4H-SiC, vanadium substituting for silicon neighboring sulfur substituting for carbon, 4H polytype, charge +2, spin 1/2, on the quasi-cubic site of C and the quasi-cubic site of Si, about Cs symmetry, nucleus: C with 3 Si at 1.87 to 1.92 Å and 1 V at 1.88 Å, 1.88 Å from the atom with the most spin by r2SCAN on HSE06 geometries (remark: in a test radical the isotropic part was over 25% off the all-electron value) → isotropic ¹³C hyperfine coupling a -19.3 MHz, axial ¹³C hyperfine coupling b (A∥ = a + 2b) -2.22 MHz